Computed values

1. barium calcium molybdenum oxide Ba<sub>2</sub>CaMoO<sub>6</sub> in I4/m, (0 0 1)-oriented surface, against: GaAs: band alignment (HSE06, as a correction to r2SCAN+rVV10) (remark: from the mean of two faces 1.1 eV apart; about 1.1 eV less on a face of like energy) ΔE<sub>c</sub> relative to GaAs (HSE06, most stable surface) 1.56 eV
2. calcium gold oxide CaAu<sub>2</sub>O<sub>2</sub> in I4<sub>1</sub>/amd, (2 1 1)-oriented surface: r2SCAN+rVV10 (remark: perhaps lowered by a distortion) surface energy 0.83 J m⁻²
3. cesium thorium oxide Cs<sub>2</sub>ThO<sub>3</sub> in Cmcm: r2SCAN+rVV10 G 12 GPa, E-modulus 32 GPa
4. Ti<sub>3</sub>MoSiB<sub>7</sub> in Cmcm: r²SCAN G 240 GPa, E-modulus 552 GPa
5. yttrium niobium oxide YNb<sub>2</sub>O<sub>6</sub> in Pmc2<sub>1</sub>: r²SCAN E<sub>f</sub> -3.17 eV atom⁻¹
6. K7Nb8O24 in Pm-3m: r²SCAN E<sub>f</sub> -2.71 eV atom⁻¹
7. LiHg32Be6MoSe40 in P-4: r2SCAN+rVV10 mass density 7.62 g/cm^3, energy relative to competing phases 64 meV/atom, cohesive energy E<sub>c</sub> 2.37 eV atom⁻¹, N(E<sub>F</sub>) 0.05 per eV per atom
8. Sr<sub>27</sub>O<sub>26</sub>Te in Fm-3m: r²SCAN bulk modulus B 86 GPa
9. Sr<sub>3</sub>BN<sub>3</sub>(1 1 0) slab in P4/mmm: r2SCAN+rVV10 surface energy 0.70 J m⁻²
10. Mg<sub>2</sub>SnSiN<sub>4</sub> in Pc: r²SCAN mass density 4.29 g/cm^3, energy relative to competing phases 16 meV/atom, cohesive energy E<sub>c</sub> 4.72 eV atom⁻¹
11. Tl<sub>2</sub>HgCdInTa<sub>3</sub>O<sub>14</sub> in C2/c: r2SCAN+rVV10 mass density 9.40 g/cm^3, energy relative to competing phases 12 meV/atom, cohesive energy E<sub>c</sub> 5.48 eV atom⁻¹
12. NaLa<sub>12</sub>Sn<sub>2</sub>VO<sub>24</sub> in R3: r²SCAN E<sub>f</sub> -3.27 eV atom⁻¹
13. aluminum titanium iridium oxide Al<sub>15</sub>Ti<sub>8</sub>IrO<sub>40</sub> in P1: HSE net magnetization 0.00 Bohr magnetons per atom
14. MnFe4Al in Pmma, (001) surface, slab: large: r²SCAN adsorption energy E<sub>ads</sub> of N at the r2SCAN level -1.26 eV, adsorption energy E<sub>ads</sub> of O at the r2SCAN level -1.11 eV, difference in adsorption energies (N minus O) at the r²SCAN level -0.15 eV
15. HgBe7Te8 in Pm: r²SCAN average volume per atom 24.1 Å³ per atom
16. Ti11RuO24 in C222: r2SCAN+U G 62 GPa, E-modulus 169 GPa